Simulation summary

r²SCAN predicts that a Tl substitutional on Si in a-Si42.86N57.14 (averaged over sites) (remark: the same calculation in HSE06 failed its lab check in oxides; a learned potential made the glass) has a transition level above valence band (0/-1) of 0.23 eV, a transition level above valence band (-1/-2) of 2.50 eV, a transition level above valence band (-2/-3) of 2.22 eV and a transition level above valence band (-1/-3) of 2.36 eV.

HSE gives a Mo substitutional on Zr in a-Zr33.33O66.67 (averaged over sites) (remark: this method failed its lab check; a learned potential made the glass) a transition level above valence band (+2/+1) of 2.34 eV, a transition level below conduction band (+2/+1) of 2.87 eV, a transition level above valence band (+1/0) of 2.98 eV, a transition level below conduction band (+1/0) of 2.23 eV, a transition level above valence band (0/-1) of 3.65 eV and a transition level below conduction band (0/-1) of 1.56 eV.